CsAgTe [P213]; r²SCAN; net spin moment 0.0 μB/atom
Ga2Ru2Hf3 [No. 139]; r²SCAN; net spin moment 0.0 μB/atom
Nb3Ba2TlO10 [No. 38]; r²SCAN; net spin moment 0.0 μB/atom
TiLiO2F [No. 12]; r2SCAN+rVV10; net spin moment 0.0 μB/atom
VMn3S4 [No. 166]; r2SCAN+rVV10; net spin moment 0.0 μB/atom
Sn2Pd6Si [No. 189]; r²SCAN; net spin moment 0.0 μB/atom
Sr3As2O6 [No. 148]; r²SCAN; net spin moment 0.0 μB/atom
GaFeAc2O6 [No. 155]; r²SCAN; net spin moment 0.0 μB/atom
TcSb2 [No. 58]; r²SCAN; net spin moment 0.3 μB/atom
Mo3MgK2O8 [No. 160]; r²SCAN; net spin moment 0.0 μB/atom
Ni3In3Ga4 [Im-3m]; r²SCAN; net spin moment 0.0 μB/atom
SnZr2O6 [No. 136]; HSE; net spin moment 0.0 μB/atom